formula, system, theory, remark, energy relative to AbbA BaaB stacking [meV per unit cell], interlayer spacing between the facing atomic planes [Å]
a bilayer of GaSe-type GaInSe2 (Se-Ga-In-Se from the bottom) on GaSe-type GaInSe2 (Se-In-Ga-Se from the bottom) midway between AbbA BaaB and AbbA CbbC stacking, "sites lettered from the bottom, anions in capitals", optB86b-vdW, not checked against measurements; sensitive to the choice of valence shells, 13.78, 3.262